DFT results

Task: estimate the r2SCAN+rVV10 result for Be1 La3 Sb5 in P63/mcm (NM calculation).
Answer: enthalpy of formation -0.8 eV per atom